Simulation summary

- OH-terminated α-cristobalite SiO2(101) with 4.9 single Si-OH groups per nm², band of the O-H stretch of hydrogen-bonded OH bonded to Si (the lower in wavenumber of 2 such; one mode per cell) at the reacting site after the step O-Ru(EtCp)* + N2H4 → O-Ru(NHNH2)* + EtCpH (earlier: Ru(EtCp)(dmpd) binds at O-H and loses dmpd as Hdmpd; dmpd = 2,4-dimethylpentadienyl), 1.6 nm² supercell: GGA-PBEsol (remark: such values missed their lab check in r2SCAN+rVV10; the product may have lower forms) harmonic wavenumber 2073 cm-1